revTPSS run on InSbPAs (No. 25) (remark: doubtful) finished: Fermi-surface average of vF = 6.504 10⁵ m/s